First-principles data

## TaPbSe2S2, sheet
PW91 results
remark: doubtful
E_vac − EF: 5.4 eV

## PtMoSe4, 2D slab
r2SCAN results
E_vac − EF: 4.9 eV

## MoVS4, sheet, +2% uniaxial strain in its plane, at right angles to a shortest lattice vector, other dimensions held
PBEsol results
E_vac − EF: 6.0 eV

## ordered FeS0.5Te0.5, 2D slab, +4.8% uniaxial strain in its plane, at right angles to a shortest lattice vector
PBEsol results
remark: doubtful
E_vac − EF: 4.4 eV

## CoTiO2Br2, 2D slab
LDA results
remark: doubtful
E_vac − EF: 5.5 eV

## NbMoS4, 2D slab
PBEsol results
E_vac − EF: 6.0 eV

## TaMoO4, 2D slab, -1.5% biaxial strain in its plane
LDA+U results
E_vac − EF: 7.8 eV

## HfSnS2Se2, 2D slab, +3% uniaxial strain in its plane, at right angles to a shortest lattice vector, other dimensions held
PBE+SOC results
remark: doubtful
E_vac − EF: 5.8 eV

## NbSe2 (niobium diselenide), 2D slab, +1% uniaxial strain along a shortest lattice vector
PBE results
E_vac − EF: 5.5 eV

## TiSSe, 2D slab, on the lattice of MoSSe
r2SCAN results
remark: doubtful
E_vac − EF: 5.3 eV

## MoReS4, sheet
WC results
E_vac − EF: 4.5 eV

## VTe2, sheet
RPBE results
E_vac − EF: 4.4 eV

## Sn2WCrS8, 2D slab
r2SCAN results
remark: doubtful
E_vac − EF: 3.9 eV

## PtSTe, 2D slab
PBEsol results
remark: doubtful
E_vac − EF: 4.1 eV

## GeSc2Se2Te2, 2D slab
PBEsol results
remark: doubtful
E_vac − EF: 5.1 eV

## NbW2S3Se3, 2D slab
PBE+SOC results
E_vac − EF: 5.5 eV